According to GLLB-SC, HfTiI₈ [No. 3] (+1% uniaxial strain along [100]) has a calculated smallest direct gap of 1.887 eV.

According to DFT-r2SCAN, Na₃InF₆ [No. 225] has a calculated smallest direct gap of 5.769 eV.